Task: estimate the r²SCAN+rVV10 result for C₁₀H₁₄N₂O₄Se in #4.
Answer: shortest H–O bond length 0.98 Å, shortest H–N bond length 1.03 Å, shortest C–H bond length 1.08 Å, shortest C–O bond length 1.22 Å, minimum C–C interatomic distance 1.36 Å and shortest C–N bond length 1.37 Å

Q: What does r²SCAN+rVV10 give for C₁₃H₁₀ClN₃O₃ in #2?
A: The shortest H–N bond length is 1.04 Å, the shortest C–H bond length is 1.08 Å, the shortest C–O bond length is 1.22 Å, the shortest C–N bond length is 1.33 Å, the minimum C–C interatomic distance is 1.38 Å and the shortest C–Cl bond length is 1.72 Å.

Q: What does r²SCAN+rVV10 give for LiNbRb₂Te₄ in #70?
A: The shortest Nb–Te bond length is 2.62 Å, the shortest Li–Te bond length is 2.72 Å and the shortest Rb–Te bond length is 3.77 Å.

Q: What does r2SCAN give for Ga₅MgPd₂ in #71?
A: The shortest Pd–Ga bond length is 2.50 Å and the shortest Mg–Pd bond length is 2.85 Å.

Task: estimate the r2SCAN result for As₂CaIrRh in #119.
Answer: shortest Ir–As bond length 2.45 Å, shortest Rh–As bond length 2.45 Å and shortest Ca–As bond length 3.22 Å

Q: What does r²SCAN+rVV10 give for Cs2AgAt5 in Fmmm?
A: The shortest Ag–At bond length is 2.74 Å, the minimum At–At interatomic distance is 3.14 Å and the shortest Cs–At bond length is 3.96 Å.

Task: estimate the r²SCAN+rVV10 result for NaS₃SbZn in #11.
Answer: shortest Zn–S bond length 2.31 Å, shortest Sb–S bond length 2.43 Å and shortest Na–S bond length 2.80 Å

Q: What does r2SCAN give for B₂Ca₂Rh₅Si in #127?
A: The shortest Rh–B bond length is 2.21 Å, the shortest Rh–Si bond length is 2.60 Å and the shortest Ca–B bond length is 2.70 Å.

Task: estimate the r2SCAN result for Mg5ZrAg6 in Immm.
Answer: shortest Mg–Ag bond length 2.87 Å and shortest Zr–Ag bond length 2.89 Å

Q: What does r2SCAN give for CeIrMnSi₂ in #119?
A: The shortest Ir–Si bond length is 2.45 Å, the shortest Mn–Si bond length is 2.45 Å and the shortest Ce–Si bond length is 3.11 Å.

Q: What does r²SCAN+rVV10 give for AlSb₂Sr in #15?
A: The shortest Al–Sb bond length is 2.61 Å and the shortest Sr–Sb bond length is 3.16 Å.

Task: estimate the r2SCAN result for GaPdRhZn in #99.
Answer: shortest Rh–Ga bond length 2.56 Å, shortest Rh–Zn bond length 2.62 Å and shortest Pd–Ga bond length 2.64 Å

Task: estimate the r2SCAN result for Sr4AuZn3 in Pmm2.
Answer: minimum Zn–Zn interatomic distance 2.61 Å, shortest Au–Zn bond length 2.67 Å, shortest Sr–Zn bond length 3.28 Å and shortest Sr–Au bond length 3.30 Å

Task: estimate the r²SCAN+rVV10 result for C₉H₁₁FN₆O₂ in #2.
Answer: shortest H–N bond length 1.02 Å, shortest C–H bond length 1.08 Å, shortest C–O bond length 1.25 Å, shortest C–N bond length 1.32 Å, minimum C–C interatomic distance 1.35 Å and shortest C–F bond length 1.35 Å

Q: What does r2SCAN give for BiInPd₂Zr₂ in #122?
A: The shortest Zr–Pd bond length is 2.73 Å, the shortest Pd–In bond length is 2.77 Å and the shortest Pd–Bi bond length is 2.79 Å.

Q: What does r²SCAN+U give for CoO₁₄S₂Te₂Yb₂ in #2?
A: The shortest S–O bond length is 1.47 Å, the shortest Te–O bond length is 1.88 Å, the shortest Co–O bond length is 2.05 Å and the shortest Yb–O bond length is 2.21 Å.

Q: What does r²SCAN+rVV10 give for Ca4SnBi2 in C2/m?
A: The shortest Ca–Sn bond length is 3.08 Å and the shortest Ca–Bi bond length is 3.24 Å.

Task: estimate the r2SCAN result for FeGa₁₂Tb₄ in #229.
Answer: shortest Fe–Ga bond length 2.48 Å, minimum Ga–Ga interatomic distance 2.79 Å and shortest Tb–Ga bond length 3.02 Å

Task: estimate the r2SCAN result for Fe₈HfMg₃ in #160.
Answer: minimum Fe–Fe interatomic distance 2.46 Å, shortest Hf–Fe bond length 2.89 Å and shortest Mg–Fe bond length 2.89 Å

Task: estimate the r²SCAN+rVV10 result for AmIS in #166.
Answer: shortest Am–S bond length 2.75 Å and shortest Am–I bond length 3.28 Å

Task: estimate the r²SCAN+rVV10 result for C₁₀H₁₄N₂O₃ in #2.
Answer: shortest H–N bond length 1.04 Å, shortest C–H bond length 1.08 Å, shortest O–N bond length 1.24 Å, shortest C–O bond length 1.28 Å and minimum C–C interatomic distance 1.37 Å

Q: What does r2SCAN give for Sc₃Y in #44?
A: The minimum Sc–Sc interatomic distance is 3.32 Å and the shortest Y–Sc bond length is 3.34 Å.

Q: What does r2SCAN give for KO₃RhSr in #12?
A: The shortest Rh–O bond length is 1.92 Å, the shortest Sr–O bond length is 2.50 Å and the shortest K–O bond length is 2.72 Å.

Q: What does r2SCAN give for Y2CoNiSi4 in Amm2?
A: The shortest Co–Si bond length is 2.22 Å, the shortest Ni–Si bond length is 2.23 Å and the shortest Y–Si bond length is 3.00 Å.